When the recoil ejection of Cl from the surface of Si(111):H (1 H per top Si) + 1.7 HCl/nm² (outward normal impulse on the chlorine atom, bound to 1 surface silicon atom and recessed 0.26 Å from the highest atom, 1.15 nm² simulation cell at 0 K) is calculated with RPBE on r2SCAN geometries (remark: the same calculation in r2SCAN missed its lab check on differences between elements' cohesive energies), the energy cost of removing a neutral chlorine atom with all atomic positions fixed is 3.90 eV. When a Si atom (bonded to 3 C and N) of intact adsorbed SiMe3(NMe2) on clean AlN(101̄0) (θ = 1.08 nm⁻²) is calculated with r2SCAN ΔSCF on r2SCAN+rVV10 geometries (remark: its lab check passed, but had no case like this; at best metastable, as a reacted form is lower), the silicon 2p3/2 ionisation energy referred to the adsorbate-free surface's vacuum level after calibration against a single measured line is 106.15 eV. We ran r2SCAN ΔSCF on HSE06 geometries on an O atom (bonded to 2 Si at 1.67 to 1.68 Å and 1 In at 2.34 Å; 5.4 Å from the defect's centre; 2.9 Å into the amorphous SiO2 from the interface) at an O vacancy (charge +2; 1.3 Å into the amorphous InGaZnO4 from the interface) in a stack of amorphous SiO₂ film on amorphous InGaZnO₄ (remark: atoms' shifts narrowly missed their lab check; one small model of the interface; includes a wider rearrangement of the stack; atoms move off their sites; not converged with the cell's size) and found that its O 1s binding energy shift with respect to the same atom without the defect is 1.64 eV. When the removal of one surface atom as InBr3(g) on initially bare (110)-oriented InP after a surface uptake of 4.1 × 10¹⁴ HBr/cm² (A = 1.47 nm² per surface cell) is calculated with RPBE//r2SCAN+rVV10 (remark: not checked against measurements; an upper bound), the removal energy of the most easily removed site found, with surface species providing any ligands is 2.33 eV. We ran scalar-relativistic Hartree-Fock on a pair of neutral Sr and Mo atoms in vacuum (most stable electronic state found, E = 0 for the dissociated atoms) (remark: not checked against measurements) and found that its pair interaction energy at an interatomic distance of 2.4 Å is 2.560 eV, its pair interaction energy at an interatomic distance of 2.6 Å is 1.586 eV, its pair interaction energy at an interatomic distance of 2.8 Å is 0.954 eV and its pair interaction energy at an interatomic distance of 3 Å is 0.524 eV. We ran r2SCAN+rVV10//rev-vdW-DF2 on the bond scission of adsorbed NHN that gives N₂* and H* on ruthenium (101̄5) (remark: not checked against measurements) and found that its reaction energy at infinite separation of the adsorbed species is -0.28 eV. When an additional F atom in a-Ta₄N₅ (in one cell, at the highest saddle of the easiest endless path, with nearby atoms Ta 2.00, Ta 2.15, N 2.16, N 2.21 Å away) is calculated with DFT (r2SCAN) (remark: a learned potential made the glass; no mode is imaginary here, as the unstable one also moves the host), the frequency of the lowest of three localized F vibrations with the host held fixed is 98 cm-1, the middle of the three F normal-mode frequencies in a rigid host is 394 cm-1 and the frequency of the highest of three localized F vibrations with the host held fixed is 611 cm-1. We ran r2SCAN on HSE06 geometries on Vac(N) in c-BN (charge 0, spin 1/2, about D2d symmetry, nucleus: N with 4 B at 1.53 to 1.56 Å, 1.53 Å from the atom with the most spin, mean of 8 alike) and found that its CQ(¹⁴N) is 0.22 MHz and its Voronoi spin population of the atom is 0.015 electrons. When tetragonal Mg₂Ir₅GeB₂ [P4/mbm] (relaxed using the r2SCAN functional) is calculated with r2SCAN+SOC, the mean Fermi velocity vF is 6.81 ×10⁵ m/s. When gaseous YH(NHMe) (name: hydrido(methylamido)yttrium) is calculated with ωB97M-V//ωB97X-D3(BJ) (remark: not checked against measurements), the adiabatic ionisation potential (AIP) is 5.58 eV. When the reaction SiH4(g) + Cl* → H* + SiH3Cl(g) (exchange with a surface group; the two bonds swap partners) at a surface Ge atom next to Ge on Cl-terminated Si(001)-(2×1) (lateral cell area of 2.36 nm²) is calculated with r2SCAN+rVV10 (remark: not checked against measurements; includes a rearrangement after desorption; other bonds change too), the desorption energy of the gaseous product is -0.11 eV. When an adlayer of atomic Mo on Mo(110) (lateral cell area: 1.12 nm²) is calculated with rev-vdW-DF2 (remark: lies above a mixture of thinner and denser layers in rev-vdW-DF2), the work function at a coverage of 8.9 per nm² is 4.33 eV, the q_Bader per adsorbate (average, 8.9 nm⁻²) is -0.08 e, the work function at a coverage of 10.7 per nm² is 4.49 eV, the q_Bader per adsorbate (average, 10.7 nm⁻²) is -0.08 e, the work function at a coverage of 12.5 per nm² is 4.59 eV and the q_Bader per adsorbate (average, 12.5 nm⁻²) is -0.08 e. We ran RPBE on cubic ScNi [Pm3̄m] (remark: not checked against measurements) and found that its SF, summed over both spins is 41.0 Å⁻², its mean Fermi velocity vF is 5.85 ×10⁵ m/s and its density of states at the Fermi level is 0.720 states/(eV atom). When the elementary step Si₃H₈* + * → SiH₃SiHSiH₃* + H* on Mo₃Si(110) with Si termination is calculated with harmonic transition-state theory on optB88-vdW//rev-vdW-DF2 (remark: the same calculation in rev-vdW-DF2 missed its lab check on barriers; an adsorbate has partly split; it probably has a faster way to split), the log10 of the reverse rate constant in s⁻¹ at 300 °C, per site at unit coverages is 8.1. We ran PBE0-D3(BJ)//ωB97X-D3(BJ) on gas-phase OH⁺ formation via e⁻ + GaH(OH) → GaH + OH⁺ + 2e⁻ (remark: not checked against measurements) and found that its Eth (thermochemical, 0 K) is 15.87 eV. We ran HSE06 on r2SCAN geometries on the extrinsic stacking fault (ESF) on (0001) in hexagonal Ge [P6₃/mmc] (periodic images 56 Å apart) (remark: a shift away from the gap comes only from the repetition) and found that its calculated band gap reduction is -0.029 eV, its valence band maximum relative to that of the perfect crystal is -0.020 eV and its ΔEc relative to the perfect crystal (positive = higher in energy) is 0.009 eV. We ran r2SCAN+rVV10 on the reaction Si-H + H2O → Si-OH + H2 of one molecule with one Si-H bond in a-SiCN:H (21 at.% H, Si₄₆N₃₂C₂₆H₂₈) (at one 1.49 Å bond picked for a low transition state, with the attacked Si bonded to 1 H, 1 N and 2 C, and the leaving H to 1 Si, at the transition state) (remark: the glass is a bond-switching model; other bonds change too) and found that its net Bader charge of the silicon atom under attack is 2.72 e, its Bader charge on the leaving H atom is -0.68 e, its Bader charge of the oxygen from the molecule is -1.38 e and its Bader charge q(H) of the transferred atom is 0.64 e. When the gas-phase reaction Si(CH3)3(OC(CH3)(CHC(CH3)(O))) → Si(CH2)(CH3)(OC(CH3)(CHC(CH3)(O))) + CH4 is calculated with transition-state theory on ωB97M-V//PBE0-D3(BJ) with Lindemann falloff (remark: this method missed its lab check on main-group rates), the log10(k/s⁻¹) at 300 °C and 100 Pa N₂ is -16.0. We ran DFT-LDA on La-doped wurtzite AlN with La on 25% of cation sites, filling adjacent (0001) planes one after another (σ = 0, Al₃₆La₁₂N₄₈ supercell) (remark: the same calculation in r2SCAN+rVV10 missed its lab check; the cell is held, and may deform if free) and found that its ordinary component of the high-frequency dielectric tensor, E ⊥ c is 7.72 and its high-frequency dielectric constant parallel to the c axis is 6.18. When thermal ALD of Al3Sc on Al/Sc-terminated Al3Sc(111) from Sc(Me-amd)Cp2, then AlI3, then H2 (doses: 10 Pa for 2 s then 100 Pa for 10 s then 100 Pa for 10 s, with 5 s purges, Me-amd: N,N'-dimethylacetamidinate) is calculated with a mean-field microkinetic model on optB88-vdW//rev-vdW-DF2 (worse than guessing on published processes) (remark: this model missed its lab check; the model has no sink for the precursor's carbon, so any that stays limits growth; saturation is unsure, as dense layers rebuild the surface; no growth of Al3Sc, with solid ScN favoured; that may be false, as this functional puts deposition too far uphill; not yet steady), the net growth per cycle (GPC) of Al at 200 °C is -0.060 atoms/nm² and the net growth per cycle (GPC) of Sc at 200 °C is -0.019 atoms/nm². We ran LAK on orthorhombic MgAlSi [Pnma] (r²SCAN meta-GGA geometry, axes labelled c, a, b from longest to shortest) and found that its specific Sharvin conductance, (111) plane is 0.554 ×10¹⁵ S/m². We ran DD-PBE0 on HSE06 geometries on As(O) in ZnO (charge 0, spin 1/2, about Cs symmetry, nucleus: Zn with 3 O at 1.95 to 1.97 Å and 1 As at 2.33 Å, 2.33 Å from the atom with the most spin) and found that its ⁶⁷Zn quadrupolar coupling constant CQ is 11.9 MHz and its Voronoi spin population of the atom is 0.044 electrons. When an In atom (with a share of the trapped electrons; neighbours O at 2.16, 2.21 and 2.46 Å; nearest metal Ga at 3.00 Å; 1.43 Å from the defect) at an O vacancy (charge 0; the missing O was bonded to 3 In and 1 Ga; nearest metals In at 1.4 Å, Ga at 2.1 Å, In at 2.3 Å, In at 2.6 Å and Zn at 3.3 Å) in amorphous phase of In-Ga-Zn-O with 3:2:1 cation stoichiometry is calculated with LAK on r2SCAN geometries (remark: such values missed their lab check, which had only other elements; a learned potential made the glass; it may ionize in a larger cell; the sign means little, as η is near 1), the ¹¹⁵In NQCC (C_Q) is -281 MHz and the asymmetry parameter η of the electric field gradient tensor is 0.98. When a neutral In atom on Ga's site in clean GaN(101̄0) under +3.0% biaxial strain (lateral cell area of 1.40 nm²) is calculated with rev-vdW-DF2//r2SCAN+rVV10 (remark: r2SCAN+rVV10 missed its lab check), the surface segregation energy from the 6th atomic layer, negative if favorable is -0.19 eV, the ΔE_seg from layer 6 to layer 2, negative when the atom prefers layer 2 is 0.01 eV, the energy change on moving the atom from the sixth layer to the third layer is -0.14 eV and the energy of the atom in the fourth layer relative to the sixth layer is -0.01 eV.